First-principles data

| crystal | system | method | remark | average bond length at the Mg sites [angstrom] | shortest Mg bond length [angstrom] | ECoN(Mg) | maximum atomic displacement of Mg relative to its ideal position [angstrom] | average bond length at the Be sites [angstrom] | shortest Be bond length [angstrom] |
|---|---|---|---|---|---|---|---|---|---|
| (111)-oriented rock-salt MgO/BeO superlattice | 4 and 2 cation planes in turn, stress-free, space group P21/m | r2SCAN+rVV10 | not checked against measurements | 2.077 | 2.016 | 5.9 | 0.50 | 1.653 | 1.557 |